r2SCAN predicts that PbAu2Pa (Fm-3m, No. 225) has a net magnetization of 0.00 μB per atom.
r2SCAN predicts that Sn2PtRuTa2 (P-4m2, No. 115) has a net magnetization of 0.00 μB per atom.
r²SCAN+rVV10 gives Ag2CdI4 (silver cadmium iodide) (I-4, No. 82) a net magnetization of 0.00 μB per atom.
r2SCAN gives SmPt2Si2 (I4/mmm) (remark: 4f moments left out) a net magnetization of 0.00 μB per atom.
r²SCAN+rVV10 gives TaBiAg2O6 (R-3, No. 148) a net magnetization of 0.00 μB per atom.
r²SCAN+rVV10 gives Zn2GeSe4 (I-4, No. 82) a net magnetization of 0.00 μB per atom.
r2SCAN gives cuprostibite (dicopper antimonide) a net magnetization of 0.00 μB per atom.
r²SCAN+rVV10 predicts that Cd2GeO4 (cadmium orthogermanate) (Cmcm, No. 63) has a net magnetization of 0.00 μB per atom.
r²SCAN+rVV10 gives HgNi2Ac2 (Cmmm, No. 65) a net magnetization of 0.00 μB per atom.
PBE gives ZrS (zirconium monosulfide) (P4/nmm, No. 129) a net magnetization of 0.00 μB per atom.
LDA gives Al2V2Re2O15 (R-3m) a net magnetization of 0.00 μB per atom.
r2SCAN gives PdSr2KH5 (I4/mcm, No. 140) a net magnetization of 0.00 μB per atom.